Calculated properties

Al5Ag4Ni (Pm) by DFT (PBEsol) → lattice parameter a 2.899 angstrom, lattice parameter b 4.204 angstrom, length of lattice vector c 12.68 angstrom
ZrO2 (C2/m), (010) surface, 16.3 Å film by HSE06 hybrid DFT → computed band-gap energy 5.4 eV [experiment: ZrO2 (phase not stated): band gap 5.8 eV (gate oxide)]
ScGaAlP3 (C222) by HSE06 hybrid DFT → computed band-gap energy 2.3 eV
InZnPt2Mg2 (P-4m2) by HSE06 hybrid DFT → computed band-gap energy 0.0 eV
Sn2BaTe3 (P-1) by PET-OMAD-S (machine-learned potential) → formation energy per atom -0.7 eV per atom
CuLaBaO4 (I4mm), substitutional Cd impurity at the Cu site, 1 in 5 by HSE06 hybrid DFT (remark: doubtful: it includes the strain energy of another functional's geometry) → substitution energy -1.0 eV
Ga2Mo2C (P6_3/mmc), substitutional As impurity at the Ga site, 1 in 16 by HSE12s → electronic density of states near the Fermi level (within about 0.4 eV) 0.293 states/eV per atom
SnGe11 (Pm), neutral Ge vacancy (site 9 of 11), 24-atom cell by r2SCAN meta-GGA → electronic density of states near the Fermi level (within about 0.4 eV) 0.177 states/eV per atom
monoclinic BiBa2SbO6 by r2SCAN meta-GGA → lattice parameter a 10.46 angstrom, lattice parameter b 6.041 angstrom, length of lattice vector c 6.094 angstrom
NaZnSO4F (C2/c) by r2SCAN+D3(BJ) → computed max. energy gap near EF 5.393 eV, computed E_gap (HOMO-LUMO) 5.393 eV
MgCu4P2 (P42/mnm), (001) surface, 3.7 Å film by HSEsol (remark: doubtful: it includes the strain energy of another functional's geometry) → γ_surf 0.9 J/m^2
Al2Fe (P4/mmm), substitutional Zn impurity at the Fe site, 1 in 8 by DFT (PBEsol) → substitution energy 1.2 eV
PtZr2S6 (P-3m1), neutral Zr on the Pt site, 36-atom cell, from the pure elements by rVV10 → defect formation energy -2.8 eV
TaLaBa2O6 (R-3), substitutional Li impurity at the Ta site, 1 in 4 by WC → computed max. energy gap near EF 2.834 eV, computed E_gap (HOMO-LUMO) 0.000 eV
Ti4C3Sb (P6_3/mmc) by r2SCAN meta-GGA → lattice parameter a 3.148 angstrom, length of lattice vector c 23.24 angstrom
As2SSe2 (R-3m) by PBEsol+D3(BJ) → lowest zone-centre optic mode frequency (negative when imaginary) 72.56 cm^-1
Pd2Sc3Mg, (110)-oriented film, about 12 Å thick by DFT (PBEsol) → work function φ 3.7 eV
Cu5HfSc4 (P4/mmm) by DFT (PBEsol) → elastic tensor component C33 150.0 GPa, elastic tensor component C44 51.98 GPa, ν_VRH 0.320, longitudinal wave velocity of the polycrystalline aggregate 4.853 km s⁻¹, transverse wave speed cT in a polycrystalline solid 2.498 km s⁻¹, ΘD (elastic) 327.1 K
CuPdSr2As2 (P-6m2), neutral Cu on the Pd site, 24-atom cell, from the pure elements by r2SCAN meta-GGA (remark: doubtful) → defect formation energy 0.4 eV
ZrHf2SiC4(11-20) surface (P3m1), 7.0 Å film by r2SCAN meta-GGA → valence band maximum below the vacuum level 3.7 eV
SnCu5(100) surface (Cmmm), 5.7 Å film by HSE06 hybrid DFT (remark: doubtful: it includes the strain energy of another functional's geometry) → γ_surf 1.2 J/m^2
Hf3Ti4TaN8 (R-3m) by HSE06 hybrid DFT → electronic density of states near the Fermi level (within about 0.4 eV) 0.323 states/eV per atom
NiMoSrP2 (I-4m2), neutral Mo on the Ni site, 25-atom cell, from the pure elements by MACE-MPA-0 (machine-learned potential) → defect formation energy 0.6 eV
PdPtCo2(110) surface (P4/mmm), 9.3 Å film by r2SCAN meta-GGA → electronic density of states near the Fermi level (within about 0.2 eV) 0.853 states/eV per atom, DOS spin polarization near EF -67.00 %, largest atomic spin magnetic moment 2.243 Bohr magnetons